Computed values

- CdTe, +0.5% uniaxial strain parallel to [111]: PBEsol on HSE06 bands + spin-orbit coupling isotropically averaged electron mobility μ_e at 300 K 1207 cm²/(V s), electron mobility μ_e in the loading direction at T = 300 K 1209 cm²/(V s), average μ_e perpendicular to the stress direction at T = 300 K 1205 cm²/(V s), p-type carrier mobility at 300 K (orientational average) 91.46 cm²/(V s), μ_h along the stress axis at 300 K 74.55 cm²/(V s), 300 K mobility of holes averaged over directions perpendicular to the stress 99.91 cm²/(V s); vs observed: unstrained CdTe (F-43m): electron mobility 1100 cm²/(V s) (maximum value); unstrained CdTe (zinc blende, F-43m): hole mobility 100 cm²/(V s) (approximate)
- RbK2TlBr4 (P2/m), on the lattice of RbK2TlCl4: hybrid DFT (HSE06) (remark: without LO-TO splitting) highest-frequency Γ mode without LO–TO splitting 154 cm-1
- Pb4SnS4Se (R-3m): DFT (PBEsol) C44 50.69 GPa, polycrystalline Poisson's ratio ν (Hill average) 0.265, polycrystalline longitudinal elastic wave velocity v_l 3.700 km/s, polycrystalline shear wave velocity 2.092 km/s, θ_D from the mean sound velocity 234.4 K
- cubic LiZrIrPb (F-43m, no. 216): DFT (r2SCAN) ΔE_f -0.63 eV atom⁻¹
- tetragonal MgScPt (I4mm, no. 107): PET-OMat-S (machine-learned potential) lowest Γ-point phonon frequency excluding acoustic modes (imaginary reported as negative) 138.9 cm-1
- diamond cubic Sn, biaxially strained by +2% in the (111) plane: DFT (r2SCAN) cell parameter a 6.632 Å, density ρ 5.409 g/cm^3, average nearest-neighbor distance ⟨d_NN⟩ 2.851 Å, min. Sn–1NN distance 2.851 Å, longest Sn–X distance (X = first-shell neighbor) 2.879 Å, strain along the (111) plane normal -1.105 %; vs observed: unstrained Sn (gray tin, Fd-3m): density 5.75 g/cm³; unstrained Sn (gray, Fd-3m): a = 6.489 Å (298 K)
- trigonal Zn2SeTe (P3m1, no. 156), external pressure of 0.5 GPa: DFT (r2SCAN) cell volume per atom 25.4 Å3/atom
- beta-cristobalite SiO2 (I-42d, no. 122): DFT-LDA (remark: doubtful: it includes the strain energy of another functional's geometry) ΔE_f -3.03 eV atom⁻¹; vs observed: SiO2 (alpha quartz, P3121): formation enthalpy -3.1471 eV/atom
- HfNb2Mo (P4/mmm), +3% shear strain between [001] and [100]: DFT-LDA electronic density of states near the Fermi level (within about 0.2 eV) 1.225 states/eV per atom, mean Fermi velocity ⟨v_F⟩ 4.150 10⁵ m/s
- orthorhombic InBPSb (Pmm2, no. 25): hybrid DFT (HSE06) ΔE_f 0.04 eV atom⁻¹
- trigonal InGa3PSb3 (P3m1, no. 156), -3% uniaxial strain parallel to [1-100]: hybrid DFT (HSE06) E_strain 6.515 meV per atom, σ (uniaxial, tension positive) -2.528 GPa
- trigonal Sr2TeI2 (P-3m1, no. 164), biaxially strained by -1% in the (0001) plane: rVV10 (remark: without LO-TO splitting) highest-frequency Γ mode without LO–TO splitting 152 cm-1
- hexagonal Ta5MoN6 (P-62m, no. 189): DFT (r2SCAN) room-temperature resistivity 29.4 μΩ cm
- rhombohedral Pb5S2Se3 (R-3m, no. 166): DFT-LDA ΔE_f -0.55 eV atom⁻¹
- cubic BaSrGa (F-43m, no. 216): PET-MAD-S 1.6 (machine-learned potential) lowest Γ-point phonon frequency excluding acoustic modes (imaginary reported as negative) 93.41 cm-1
- ZrPtS3Te (P3m1), +1% biaxial strain in the (0001) plane, other dimensions held: rVV10 E_strain 2.132 meV per atom, mean in-plane stress (negative in compression) 1.496 GPa